Formula	Space group	Functional	Mean interband ε2 from 800 to 2500 nm
TaMo2Cr	P4mm	r2SCAN	44